Simulation summary

| Compound | Space group | Functional | Volume [Å³ per atom] |
|---|---|---|---|
| SrPd3Si | Imma | DFT (r2SCAN) | 20.0 |